## SnInCuS4 in #82
PBEsol results
remark: doubtful: two programs disagree under PBEsol
directionally averaged hole effective mass (harmonic mean): 0.315 m_0

## TaWSi2C4 in #156
PBEsol results
lowest zone-centre optic mode frequency (negative when imaginary): 58.91 cm-1

## GaAuHf in #216
PET-OMAD-S (machine-learned potential) results
volume: 20 Å³/atom

## AsSe2S3F in #1
LDA results
remark: doubtful
average electron effective mass: 0.76 m_0

## AlB3P4 in #8, +0.8% (010) biaxial strain
WC results
calculated E_gap: 0.3 eV

## In5AlCa in #123
AM05 results
enthalpy of formation: -0.1 eV per atom

## RuNO2F6 in #65
r²SCAN+D3(BJ) results
enthalpy of formation: -1.4 eV per atom

## TiS2 in #166
HSEsol results
calculated lowest direct bandgap: 1.063 eV

## BiK2Rb in #225
r2SCAN results
remark: without LO-TO splitting
maximum zone-center phonon frequency (no LO-TO splitting): 109 cm-1

## MgLiAgTiSe4 in I-4
r²SCAN+D3(BJ)-ATM results
average electron effective mass: 0.89 m_0

## zinc-blende ZnSe in F-43m, +1.5% uniaxial strain along [111]
r2SCAN results
orientation-averaged phonon thermal conductivity at 300 K: 17.55 W m⁻¹ K⁻¹
300 K lattice thermal conductivity (LTC) transverse to the c axis: 17.65 W m⁻¹ K⁻¹
lattice thermal conductivity κ_L along c at 300 K: 17.33 W m⁻¹ K⁻¹
κ_l,avg (300 K, no isotope scattering): 18.64 W m⁻¹ K⁻¹
lab value: unstrained ZnSe (F-43m): thermal conductivity 18 W/(m K) (polycrystal, CVD); unstrained ZnSe (cubic, F-43m): thermal conductivity 18 W/(m K) (single crystal)

## NbLaBa2O6 in #12, [100] axis strained uniaxially by +1%
PBEsol results
total energy per atom referenced to zero strain: 0.744 meV per atom
uniaxial stress (tension positive): 1.498 GPa

## CaSeO4 in Pmn21
CAM-B3LYP results
calculated lowest direct bandgap: 9.534 eV

## Bi2OS2 in #129, under +2.25% shear between [001] and [100]
PET-OMat-S+D3(BJ) (machine-learned potential) results
total energy per atom referenced to zero strain: 0.520 meV per atom
shear stress: 0.336 GPa

## orthorhombic Cu2GeSe3, -0.5% (001) biaxial strain
PET-MAD-S 1.6 (machine-learned potential) results
remark: without LO-TO splitting
maximum zone-center phonon frequency (no LO-TO splitting): 265 cm-1

## Ru2CuAl in P4/mmm
PBEsol results
resistivity ρ at 300 K: 12 micro-ohm cm